An Al_Fe center (site 1 of 2) in Cs7Fe4F15 (space group P2_1/c) (1 out of 8) was studied in DFT-PBEsol, where its substitution energy equals -4.21 eV.